First-principles data

r2SCAN gives intermetallic YbRhAl (Pnma, orthorhombic) a nearest neighbours (Rh–Al) of 2.56 Å and a nearest neighbours (Yb–Rh) of 2.91 Å. r2SCAN predicts that the scandium telluride Sc₃Te (Cmcm, orthorhombic) has an elastic constant (C11) of 118 GPa, an elastic constant (C12) of 34.8 GPa, an elastic constant (C13) of 52.8 GPa, an elastic constant (C22) of 121 GPa, an elastic constant (C23) of 47.9 GPa and an elastic constant (C33) of 117 GPa. r2SCAN+U gives Mn₃Al₂Si₃O₁₂ (Ia3̄d, cubic) a computed least direct gap of 4.45 eV. r2SCAN predicts that intermetallic Pt₂RhAl (Cmmm, orthorhombic) has an interband ε2 (0.5 eV) of 73, an interband ε2 (0.75 eV) of 52, an interband ε2 (1 eV) of 37, an interband ε2 (1.25 eV) of 32, an interband ε2 (1.5 eV) of 26 and an interband ε2 (2 eV) of 21.